First-principles data

GGA-PBEsol gives a (010) film of HfWO4 (about 10 Å thick ({110} on the underlying tetragonal axes), with Se for the outermost O) a mean distance to the nearest neighbour of 2.057 Å, a height between the outermost atoms of 11.07 Å and a distance from a replaced site to the nearest atom of the rest of the film of 2.422 Å.
rSCAN gives the neutral bismuth vacancy (V_Bi) in tetragonal bismuth oxybromide (24-atom supercell, referenced to the pure elements) (remark: doubtful: it includes the strain energy of another functional's geometry) a formation energy of 7.11 eV.
optB88-vdW gives β-Sn3N4 [P63/m] a theoretical gap between filled and empty levels of 0.000 eV.
PET-OMat-S (machine-learned potential) predicts that the neutral carbon vacancy (V_C) in titanium molybdenum carbide (TiMoC2) [R-3m, rhombohedral] (28-atom supercell, referenced to the pure elements) has a formation energy of -0.31 eV.
PBE+D3 gives Ge1 O8 Sn3 [P2, monoclinic] a theoretical widest gap near the Fermi level of 1.106 eV and a theoretical gap between filled and empty levels of 1.106 eV.
GGA-PBE predicts that germanium replacing aluminum (Ge_Al) (next to 3 N) in Al3 In3 N4 P2 [P3m1, trigonal] (16.7% Ge doping) has a density of states within about 0.4 eV of the Fermi level of 0.124 states/eV per atom.
GGA-PBE gives a neutral antimony antisite on the arsenic site (Sb_As) in As1 In2 Sb1 [P-4m2, tetragonal] (simulation box of 32 atoms) a mean outward shift of the defect site's first shell of neighbours of 0.127 Å and a largest shift of a host atom of 0.140 Å.
GGA-PBEsol predicts that S2 Se3 Te1 Zn6 [C2, monoclinic] has an electron effective mass of 0.11 m_e.
HSE03 predicts that the neutral phosphorus vacancy (V_P) in a sheet of MnPS3 (manganese phosphorus trisulfide) (simulation box of 30 atoms) (remark: not the ground state; doubtful: the step to a band edge, which was taken from another method's bands, may not hold here) has an electron affinity of 5.51 eV.
r²SCAN gives the (110) face of CrTaO4 (chromium tantalate) [I41md, tetragonal] (7.0 Å thin film) a largest spin moment on one atom of 2.397 μB.
GGA-PBE predicts that Al4 P3 Sb1 [Amm2, orthorhombic] has a formation energy of -0.45 eV/atom.
GGA-PBE gives Ag2Al3 [C2/m] a volume of 17.2 Å³/atom.
GGA-PBEsol predicts that potassium lanthanum hafnium oxide (KLaHf2O6) [I-42m, tetragonal] has a lattice constant a of 5.688 Å and a lattice constant c of 8.323 Å.
revPBE predicts that the (010) surface of AgCu2Sn [P21/m] (4.5 Å film) has a surface energy of 0.81 J/m2.
GGA-PBE predicts that the (110) face of chalcopyrite magnesium silicon nitride [I-42d, tetragonal] (8.2 Å thin film) has a surface energy of 2.02 J/m2.
GGA-PBEsol predicts that S2 Se2 Ti1 Zr1 [Cmmm, orthorhombic] has a density of states within about 0.4 eV of the Fermi level of 0.223 states/eV per atom.